Calculations on rhombohedral Co4 Fe1 Ga2 Mn1 in R-3m (R-3m ordered phase, 100% dissimilar pairs) with DFT-r2SCAN yield a total magnetic moment per atom of 1.23 μB/atom.
With BEEF-vdW, we obtain for cubic Co4 Fe4 Ga4 Nb1 Ta3 in P-43m (under 2 GPa pressure) a total magnetic moment per atom of 0.25 μB/atom.
With DFT (LDA), we obtain for monoclinic Co1 Cu8 Ni1 Pt4 in P2/m a total magnetic moment per atom of 0.14 μB/atom.
With BEEF-vdW, we obtain for orthorhombic Ag1 Co1 In2 Ni2 in Amm2 (constrained to the Ni2AuAgIn2 lattice) a total magnetic moment per atom of 0.36 μB/atom.
With AM05, we obtain for orthorhombic Cr1 Mn1 O8 Sb2 in Cmmm ([010], [100] shear strain component = +2.25%) a total magnetic moment per atom of 0.58 μB/atom.
Calculations on PdNi2 in P-3m1 with BEEF-vdW yield a total magnetic moment per atom of 0.55 μB/atom.
Calculations on TiMoCu4Ag2 in P-4m2 with DFT-HSE06 yield a total magnetic moment per atom of 0.77 μB/atom.
Calculations on hexagonal Fe1 Ga5 Y3 in P-62m with DFT-PBEsol yield a total magnetic moment per atom of 0.14 μB/atom.
Calculations on MnFeGe in Pmmn with SCAN+rVV10 yield a total magnetic moment per atom of 1.75 μB/atom.
With DFT-PBEsol, we obtain for hexagonal Fe6 Ge6 Hf1 in P6/mmm ((10-10)-plane biaxial strain: -0.8%) a total magnetic moment per atom of 0.59 μB/atom.
With DFT-r2SCAN, we obtain for tetragonal tricobalt boride in I-42m a total magnetic moment per atom of 1.10 μB/atom. In experiments on Co3B (Fe3C type, Pnma), the saturation moment per atom is 0.84 μB (bulk magnetic measurements).
With DFT-PBEsol, we obtain for tetragonal Ba1 O6 V4 in P4/mmm (constrained to the BaNb4O6 lattice) a total magnetic moment per atom of 0.14 μB/atom.
With PBEsol+U, we obtain for YNi2TaO6 in R3 (on the lattice of ScNi2TaO6) a total magnetic moment per atom of 0.00 μB/atom.
With DFT-PBEsol, we obtain for tetragonal Al2 Fe2 Y1 in I4/mmm a total magnetic moment per atom of 0.25 μB/atom.
With vdW-DF-C09, we obtain for tetragonal Ag2 Ba1 Cu1 F8 in I-4 (under 5 GPa pressure) (remark: doubtful: the run may have ended in a false, metastable or unconverged electronic or spin state) a total magnetic moment per atom of 0.00 μB/atom.
Calculations on orthorhombic Au1 Fe1 Pd4 in Pmmm (↑↑↓↓ spin order) with DFT-r2SCAN yield a total magnetic moment per atom of 0.00 μB/atom.
With DFT-r2SCAN, we obtain for cubic F6 Rh1 Tl2 in Fm-3m (uniaxial [110] strain of -1%) a total magnetic moment per atom of 0.11 μB/atom.
With AM05, we obtain for tetragonal Ca1 Fe1 Ge2 Rh1 in I-4m2 a total magnetic moment per atom of 0.11 μB/atom.
With DFT-PBEsol, we obtain for RuNiAl in P3m1 a total magnetic moment per atom of 0.02 μB/atom.
With DFT (LDA), we obtain for cubic Al1 Fe1 Os1 Ti1 in F-43m a total magnetic moment per atom of 0.15 μB/atom.
Calculations on tetragonal Ag1 Cr1 Pd2 in P4/mmm (under 16 GPa pressure) with DFT-HSE06 yield a total magnetic moment per atom of 0.96 μB/atom.
Calculations on cubic Cu3 Ge4 O12 Sr1 in Im-3 (biaxially strained by +2% in the (001) plane, cell otherwise fixed) with DFT-r2SCAN (remark: doubtful) yield a total magnetic moment per atom of 0.15 μB/atom.
Calculations on tetragonal La1 Ni1 O2 in P4/mmm (under 15 GPa pressure) with vdW-DF-cx yield a total magnetic moment per atom of 0.00 μB/atom.
With DFT-PBEsol, we obtain for monoclinic Au3 Co3 Fe1 in Cm (under uniaxial strain of +3% in the [100] direction, other dimensions fixed) a total magnetic moment per atom of 1.13 μB/atom.
With DFT-PBEsol, we obtain for orthorhombic Mn1 Zn2 in Pmn2_1 a total magnetic moment per atom of 0.00 μB/atom.
With PBEsol+U, we obtain for monoclinic La1 O6 V2 in C2/m ((010)-plane biaxial strain: +3%) a total magnetic moment per atom of 0.11 μB/atom.
Calculations on orthorhombic chromium antimonate in Cmmm with DFT (LDA) yield a total magnetic moment per atom of 0.47 μB/atom.
Calculations on monoclinic Co6 Fe1 Ga3 in P2_1/m (uniaxial [100] strain of +1.5%) with DFT-r2SCAN yield a total magnetic moment per atom of 1.13 μB/atom.
Calculations on orthorhombic Fe4 Ge4 Hf2 Nb1 in Immm with DFT-r2SCAN yield a total magnetic moment per atom of 0.67 μB/atom.
Calculations on monoclinic Mn3 Pd7 in C2/m (FM spin arrangement) with DFT (LDA) yield a total magnetic moment per atom of 1.33 μB/atom.
With rVV10, we obtain for triclinic C10H14FeN4O12 in P-1 (under 2 GPa pressure) a total magnetic moment per atom of 0.10 μB/atom.
Calculations on CoInSn in P4mm (at 4 GPa) with DFT-PBEsol yield a total magnetic moment per atom of 0.17 μB/atom.